Computed values

CsSi2 (P-3m1), spin-orbit: if heavy / isotropic Eliashberg theory in r²SCAN / superconducting transition temperature from isotropic Eliashberg theory: 1.1 K
LaCoBN (P4/nmm), spin-orbit: if heavy / isotropic Eliashberg theory in r²SCAN / superconducting transition temperature from isotropic Eliashberg theory: 0.0 K